First-principles data

compound	symmetry	system	method	remark	result
orthorhombic Cu3BiO6	No. 65	-	BEEF-vdW	-	density of states within about 0.2 eV of the Fermi level 1.007 states/eV per atom
trigonal W2Ru7Co	No. 156	-	PBEsol+SOC	-	density of states within about 0.2 eV of the Fermi level 0.903 states/eV per atom; largest spin moment on one atom 0.463 μB; largest orbital moment on one atom, in size 0.032 μB
In2Se	C2/m	+2.4% biaxial strain in the (100) plane, other dimensions held	WC	-	density of states within about 0.2 eV of the Fermi level 0.130 states/eV per atom
hexagonal Ca3PdGa3Ge2	No. 189	+2% (0001) biaxial strain	v2-sregTM	-	density of states within about 0.2 eV of the Fermi level 0.304 states/eV per atom
orthorhombic ReZrSe4	No. 65	with the lattice vectors of ReTiSe4	DFT-r2SCAN	-	density of states within about 0.2 eV of the Fermi level 0.790 states/eV per atom
Zr3CrAl2C2	P3m1	-	BEEF-vdW	-	density of states within about 0.2 eV of the Fermi level 0.451 states/eV per atom; spin polarisation near the Fermi level 18.95 %; largest spin moment on one atom 1.652 μB
orthorhombic W2Si3Ge	No. 38	uniaxially strained by +1.2% along [100]	LAK	-	density of states within about 0.2 eV of the Fermi level 0.072 states/eV per atom
Ca3MgGe6	Pm	-	DFT-HSE06	-	density of states within about 0.2 eV of the Fermi level 0.098 states/eV per atom
trigonal HfSnSe2Te2	No. 156	pressurized to 1.5 GPa	rMS-RPBEl	-	density of states within about 0.2 eV of the Fermi level 0.200 states/eV per atom
tetragonal NiCo2Ga3	No. 123	-	DFT-PBEsol	-	density of states within about 0.2 eV of the Fermi level 0.528 states/eV per atom
tetragonal URuAl5	No. 123	-	optB86b-vdW	not the ground state	density of states within about 0.2 eV of the Fermi level 0.862 states/eV per atom; spin polarisation near the Fermi level 13.57 %; largest spin moment on one atom 1.497 μB
tetragonal Zr3W2	No. 139	uniaxially strained by -0.8% along [001]	r²SCAN+SOC	-	density of states within about 0.2 eV of the Fermi level 1.425 states/eV per atom; energy relative to the unstrained cell 0.286 meV/atom; uniaxial stress, positive in tension -0.517 GPa
orthorhombic La2Cu2AlGa5	No. 38	uniaxially strained by +2.4% along [001]	PBEsol+D3(BJ)	-	density of states within about 0.2 eV of the Fermi level 0.339 states/eV per atom
tetragonal VCo	No. 129	-	r²SCAN-L	-	density of states within about 0.2 eV of the Fermi level 0.981 states/eV per atom; mean Fermi velocity 2.312 10⁵ m/s; spin polarisation near the Fermi level -27.47 %; largest spin moment on one atom 1.205 μB
orthorhombic Ni5PdSi3	No. 38	-	r²SCAN+rVV10	-	density of states within about 0.2 eV of the Fermi level 0.280 states/eV per atom
orthorhombic Zr4Ga3Al	No. 25	-	DFT-r2SCAN	-	density of states within about 0.2 eV of the Fermi level 0.588 states/eV per atom; shear modulus (Hill average) 72.20 GPa; Young's modulus (Hill average) 180.1 GPa; Poisson's ratio (Hill average) 0.247; longitudinal speed of sound in a polycrystal 5.788 km/s; transverse speed of sound in a polycrystal 3.355 km/s
MnFe2Pt2Pd5	P4mm	-	DFT (LDA)	-	density of states within about 0.2 eV of the Fermi level 1.053 states/eV per atom; spin polarisation near the Fermi level -26.88 %; largest spin moment on one atom 3.767 μB
monoclinic Nb2V2C3	No. 12	-	DFT-PBEsol	-	density of states within about 0.2 eV of the Fermi level 0.518 states/eV per atom; shear modulus (Hill average) 147.5 GPa; Young's modulus (Hill average) 367.4 GPa; Poisson's ratio (Hill average) 0.245; longitudinal speed of sound in a polycrystal 7.975 km/s; transverse speed of sound in a polycrystal 4.634 km/s
ε-titanium monoxide	-	-	DFT-HSE06	-	density of states within about 0.2 eV of the Fermi level 0.063 states/eV per atom
cubic ScMnNi4	No. 216	-	DFT-r2SCAN	-	density of states within about 0.2 eV of the Fermi level 0.719 states/eV per atom; spin polarisation near the Fermi level -64.07 %; largest spin moment on one atom 4.013 μB
rhombohedral Zr3O	No. 167	uniaxially strained by +2.25% along [11-20]	r²SCAN+SOC	-	density of states within about 0.2 eV of the Fermi level 0.401 states/eV per atom; energy relative to the unstrained cell 4.087 meV/atom; uniaxial stress, positive in tension 3.284 GPa
tetragonal BaSbTe2F	No. 123	-	DFT-r2SCAN	-	density of states within about 0.2 eV of the Fermi level 0.001 states/eV per atom; shear modulus (Hill average) 24.43 GPa; Young's modulus (Hill average) 62.58 GPa; elastic constant C11 108.2 GPa; elastic constant C12 19.64 GPa; elastic constant C13 15.83 GPa
orthorhombic Nb3W	No. 71	with the lattice vectors of V3W	r²SCAN-L	-	density of states within about 0.2 eV of the Fermi level 0.733 states/eV per atom; mean Fermi velocity 6.845 10⁵ m/s
TiVCr2N4	Pmm2	at 1.5 GPa	DFT-r2SCAN	doubtful	density of states within about 0.2 eV of the Fermi level 0.273 states/eV per atom; spin polarisation near the Fermi level -77.71 %; largest spin moment on one atom 2.546 μB